{"formula": "the reaction CNH2* → NH2* + C* on Al/Cu-terminated θ-CuAl2(101)", "xc": "RPBE//rev-vdW-DF2", "remark": "not checked against measurements; the surface itself rearranges", "reaction energy (each species adsorbed separately) [eV]": -0.95}
{"formula": "monoclinic hafnium oxide", "sg": "P21/c, #14", "case": "Si–Si complex (Si_Hf–Si_Hf), spin-polarized, total moment 0 μB at charge state -2 and 1 μB at charge state -3, not the lowest-energy structure but a metastable one at charge state -2", "xc": "HSE06", "remark": "a lower electronic state was found; one charge is never the lowest (negative U); the pair isn't bound at some charges; one vibration describes it poorly; the host also self-traps holes; such values missed their lab check", "emission width at 0 K (hole capture at charge -3) [eV]": 0.41}
{"formula": "InAlP2 (P-4m2) with Si on 6.25% of the Al sites (6.8×10²⁰ cm⁻³)", "case": "ordered alloy, periodic array of neutral dopants, at the undoped r2SCAN lattice, no spin-orbit coupling", "xc": "TASK on r²SCAN geometries", "remark": "not checked against measurements; the sampled k-points may miss some valleys", "Fermi level above the conduction band edge [eV]": 0.107}
{"formula": "V_O defect in the interface region of a-Hf0.5Zr0.5O2 on a-SiO2", "case": "1.3 Å into the amorphous Hf0.5Zr0.5O2 from interface 2, total charge +1, reaction: H in the O vacancy → the vacancy + H on a nearby anion", "xc": "HISS", "remark": "one path at one site in one model; not checked against measurements", "forward barrier [eV]": 2.84, "reverse barrier [eV]": 0.43, "reaction energy (final less initial state) [eV]": 2.41}
{"formula": "charge-compensated Pr-doped tetragonal ZrO2 (P42/nmc) with Pr on 12.5% of cation sites and vacancies on 3.12% of O sites", "case": "zero external stress, random alloy modelled by one Zr28Pr4O62 SQS", "xc": "r²SCAN+rVV10", "remark": "this method missed its lab check", "mean static permittivity (at fixed strain)": 35.7, "lowest principal static permittivity (at fixed strain)": 25.2, "middle principal static permittivity (at fixed strain)": 35.7, "highest principal static permittivity (at fixed strain)": 46.4}
{"formula": "OH-terminated α-cristobalite SiO2(101) with 4.9 single Si-OH groups per nm²", "case": "band of the bend of OH bonded to Si (mixed with the skeletal bend at CH bonded to two C and Hf; the lower in wavenumber of 2 such; one mode per cell) at the reacting site after the step O-H* + Hf(MeCp)2Me(OMe) → O-Hf(MeCp)2(OMe)* + CH4, in-plane cell area of 1.6 nm²", "xc": "r²SCAN+rVV10", "remark": "such values missed their lab check in r2SCAN+rVV10; the product may have lower forms", "harmonic wavenumber [cm-1]": 874}
{"formula": "amorphous In-Zn oxide (In:Zn = 1:2)", "case": "O atom (bonded to 1 In and 3 Zn; 3.18 Å from the defect) at an O vacancy (charge +2; the missing O was bonded to 2 In and 2 Zn; nearest metals In at 2.2 Å, Zn at 2.2 Å, In at 2.3 Å, Zn at 2.8 Å and Zn at 3.4 Å)", "xc": "r²SCAN", "remark": "not checked against measurements; a learned potential made the glass; without the cell's charged background, about 0.2 eV higher per unit of positive charge; with the core hole its sign may differ", "initial-state O 1s binding-energy shift (relative to its element's mean in the defect-free film) [eV]": 0.09, "initial-state O 1s binding-energy shift (relative to the same atom without the defect) [eV]": 0.16}
{"formula": "single Cu adatom on Ta(110) with Bi in a quarter of its top layer", "xc": "RPBE", "remark": "the same calculation in r2SCAN+rVV10 missed its lab check on metal adatoms; the adatom is metastable, as it's lower once it enters or rearranges the surface; probably depends on the cell's size; the added element's arrangement is assumed", "adsorption energy from the free atom (negative if bound) [eV]": -2.985}
{"formula": "Si3Ge:C (P-4m2, [C] = 3.8×10²⁰ cm⁻³, 1.04% of Si sites)", "case": "ordered alloy, neutral dopants repeated periodically, site with 4 Si neighbors, r2SCAN lattice constants of the undoped host, site symmetry -42m, SOC neglected", "xc": "r²SCAN", "remark": "not checked against measurements; another form is close in energy, and other methods may prefer it", "energy of the conduction valley at 0.33 of the way from Γ to Z relative to the band edge (undoped host) [eV]": 0.189, "change on doping in the energy of the conduction valley at 0.33 of the way from Γ to Z relative to the band edge [eV]": 0.017}
{"formula": "CH3CH2OH* dissociation to CH3CHOH* + H* on CH2CHCH2/Mo(110) with 2.7 CH2CHCH2 species/nm²", "case": "in-plane cell area 1.12 nm²", "xc": "r²SCAN+rVV10//rev-vdW-DF2", "remark": "the same calculation in rev-vdW-DF2 missed its lab check on clean surfaces' barriers", "activation barrier from the adsorbed reactant [eV]": 0.68, "reverse activation barrier from the separately adsorbed products [eV]": 1.08, "energy of the transition state less that on the clean surface, both relative to the gas [eV]": 0.28}
{"formula": "bare W(110)", "case": "C atom (bonded to 3 H and N; C-N 1.46 Å; one of 4 alike) of intact adsorbed Sn(NMe2)4, coverage 0.88 per nm²", "xc": "r²SCAN ΔSCF on r²SCAN+rVV10 geometries", "remark": "not checked against measurements; at best metastable, as a reacted form is lower", "core-level C 1s binding-energy shift (relative to C bonded to 3 H and N in gaseous Sn(NMe2)4, after adding the adsorbate-free surface's work function) [eV]": -0.84, "initial-state part of the C 1s shift (relative to C bonded to 3 H and N in gaseous Sn(NMe2)4, after adding the adsorbate-free surface's work function) [eV]": 1.56, "final-state (screening) part of the C 1s shift (relative to C bonded to 3 H and N in gaseous Sn(NMe2)4, after adding the adsorbate-free surface's work function) [eV]": -2.40}
{"formula": "amorphous In-Ga-O with In:Ga = 1:5", "case": "Ga atom (bonded to 5 O; 3.99 Å from the defect) at interstitial H (charge +1; as a hydroxyl; nearest metals Ga at 2.3 Å, In at 2.4 Å, Ga at 2.5 Å, In at 2.7 Å and Ga at 2.8 Å)", "xc": "HSE06 on r²SCAN geometries", "remark": "such values missed their lab check; a learned potential made the glass", "quadrupole coupling C_Q of ⁷¹Ga [MHz]": 29.7}